DFT results

- tetragonal MgGa$_{2}$SiAs$_{4}$ (space group I$\bar{4}$2m): r²SCAN ε$_{elec}$ from r2SCAN 10.23
- rhombohedral WO$_{3}$ (space group R3c): r²SCAN ε$_{elec}$ from r2SCAN 5.32 [lab value: WO3 (P21/c): electronic permittivity = 5 (300 K)]
- rhombohedral CaTiO$_{3}$ (space group R3c): r²SCAN ε$_{elec}$ from r2SCAN 5.22 [lab value: CaTiO3 (perovskite, Pnma): electronic permittivity = 6.3]
- ZnSi2S (space group R3m): r²SCAN ε$_{elec}$ from r2SCAN 8.86